{"formula": "interstitial H near the interface of Si3N4 on the polar faces of Al0.25Ga0.75N", "case": "5.0 Å into the amorphous Si3N4 from interface 1, the metal face, (0001), of Al0.25Ga0.75N against Si3N4, bonded to 1 N at charge +1, bonded to 1 Si at charge -1", "xc": "HISS", "remark": "one site in one model; shallow levels aren't counted; its depth differs with its charge", "most stable defect charge state with the Fermi energy at the valence-band maximum of Al0.25Ga0.75N [e]": 1, "stable charge state at the CBM of Al0.25Ga0.75N [e]": -1}
{"formula": "oxygen vacancy (V_O) in the vicinity of the Al2O3/Al0.25Ga0.75N(0001) interface", "case": "Al0.25Ga0.75N(000-1)/a-Al2O3, N face, interface 2, 3.2 Å into a-Al2O3, site coordinated by 3 Al", "xc": "TASK", "remark": "one site in one model; shallow levels aren't counted; includes a wider rearrangement of the stack; a lower structure may be missing", "most stable defect charge state with the Fermi energy at the valence-band maximum of Al0.25Ga0.75N [e]": 2, "stable charge state at the CBM of Al0.25Ga0.75N [e]": 0.00}